First-principles data

TlZnSbBr6 (P312, No. 149), on the lattice of TlCdSbBr6 by PBEsol -> hole mass (harmonic mean over directions) 2.880 m_e, shear modulus (Hill average) 5.76 GPa, Young's modulus (Hill average) 15.15 GPa, elastic constant C11 29.49 GPa, elastic constant C12 15.74 GPa
C10H6B2F4N4 (C2/m, No. 12) by rVV10 (remark: doubtful) -> hole mass (harmonic mean over directions) 2.278 m_e
cristobalite-type germanium oxide (P41212, No. 92), +2.4% shear strain between [100] and [001] by PBEsol -> hole mass (harmonic mean over directions) 2.708 m_e, energy relative to the unstrained cell 1.166 meV/atom, shear stress 1.046 GPa
Pb4ZnSeTe4 (R3m) by r²SCAN -> hole mass (harmonic mean over directions) 0.513 m_e
ordered Cs0.75K0.25F (R3m, No. 160) by EV93 (remark: doubtful) -> hole mass (harmonic mean over directions) 2.162 m_e
Ba2InGaO5 (Cm, No. 8), -0.5% biaxial strain in the (001) plane by mBJ -> hole mass (harmonic mean over directions) 3.663 m_e
Zn5SeTe4 (I-4m2) by PBEsol -> hole mass (harmonic mean over directions) 0.194 m_e
anosovite-type tritantalum pentanitride by WC -> hole mass (harmonic mean over directions) 0.529 m_e
AlGa6As7 (R3m, No. 160) by PBEsol -> hole mass (harmonic mean over directions) 0.087 m_e
In2Ga5P7 (R3m), +4.5% uniaxial strain along [0001] by PBEsol -> hole mass (harmonic mean over directions) 0.226 m_e, energy relative to the unstrained cell 18.78 meV/atom, uniaxial stress, positive in tension 6.236 GPa
Ba2MgAs2 (Ibam, No. 72) by GLLB-SC -> hole mass (harmonic mean over directions) 0.463 m_e
SiF4 (C2/c) by r²SCAN+D3(BJ) (remark: doubtful) -> hole mass (harmonic mean over directions) 6.818 m_e
ScAgCr2O8 (I-4m2), at 4 GPa by PBEsol -> hole mass (harmonic mean over directions) 1.864 m_e
Pb4CdSe3Te2 (R-3m, No. 166) by optB88-vdW -> hole mass (harmonic mean over directions) 0.249 m_e
Rb2KCu3As2 (R-3m, No. 166) by vdW-DF3-opt2 -> hole mass (harmonic mean over directions) 0.927 m_e
C12H18Cd2Cl4N6Se2 (P-1) by rVV10 (remark: doubtful) -> hole mass (harmonic mean over directions) 2.660 m_e
C4H4GaI3N2 (P-1, No. 2), +1.6% biaxial strain in the (001) plane by r²SCAN+D3(BJ) (remark: doubtful) -> hole mass (harmonic mean over directions) 2.143 m_e
ordered InP0.875Sb0.125 (P-4m2, No. 115) by LDA (remark: doubtful: the gap is so narrow that the bands may be inverted) -> hole mass (harmonic mean over directions) 0.060 m_e
CsBe4As3 (P4/mmm, No. 123), -1.5% uniaxial strain along [001] by mBEEF -> hole mass (harmonic mean over directions) 0.287 m_e, energy relative to the unstrained cell 1.007 meV/atom, uniaxial stress, positive in tension -1.084 GPa
chromous oxide (CrO) (P42/mmc, No. 131), -1.6% biaxial strain in the (001) plane by r²SCAN (remark: doubtful) -> hole mass (harmonic mean over directions) 3.419 m_e
SrSnZr2O6 (R3), at 16 GPa by LAK -> hole mass (harmonic mean over directions) 2.227 m_e
oxygen (O) (C2/m, No. 12), at 6 GPa by TASK (remark: doubtful) -> hole mass (harmonic mean over directions) 2.106 m_e
C2As2F12N2Te4 (P21/c) by r²SCAN+D3(BJ) (remark: doubtful) -> hole mass (harmonic mean over directions) 4.176 m_e
C34H20F4O2 (P-1, No. 2), at 4.5 GPa by r²SCAN+rVV10 (remark: doubtful) -> hole mass (harmonic mean over directions) 1.432 m_e
KMg4Bi3 (P4/mmm, No. 123) by TM (remark: doubtful: the gap is so narrow that the bands may be inverted) -> hole mass (harmonic mean over directions) 0.287 m_e
LiYbTe2 (R-3m) by PBEsol (remark: 4f levels left out) -> hole mass (harmonic mean over directions) 0.337 m_e, shear modulus (Hill average) 23.82 GPa, Young's modulus (Hill average) 58.96 GPa, elastic constant C11 78.73 GPa, elastic constant C12 20.87 GPa
Tl4MnPbF12 (R-3m), at 6 GPa by vdW-DF-cx -> hole mass (harmonic mean over directions) 1.648 m_e, largest spin moment on one atom 2.605 μB
magnesium metagermanate ilmenite, +1% uniaxial strain along [0001], other dimensions held by r²SCAN+rVV10 -> hole mass (harmonic mean over directions) 1.799 m_e
LiLuNiSi (F-43m) by LAK -> hole mass (harmonic mean over directions) 0.295 m_e
C2N4O4S3 (C2/c), at 3 GPa by LDA -> hole mass (harmonic mean over directions) 1.679 m_e
CBrAs (R3m, No. 160) by LDA -> hole mass (harmonic mean over directions) 0.697 m_e
NaInO2 (I-42d) by r²SCAN+rVV10 -> hole mass (harmonic mean over directions) 0.972 m_e